First-principles data

Crystal	Space group	System	Theory	Work function φ [eV]
Ta4Mo	-	(001) film, about 8 Å thick ({100} on the underlying cubic axes), with V for the outermost Ta	PBEsol	3.5
tetragonal TiNb4Mo5(110) surface	P4/mmm	film 9.0 angstroms in thickness	r²SCAN+rVV10+SOC	4.6
Ba2Pt3	-	(110)-oriented film, approximately 7 Å thick, with Ni on the outermost Pt sites	PBEsol	2.8
hexagonal ScIrGa(10-10) surface	P-62m	film 18.2 angstroms in thickness	TASK	2.9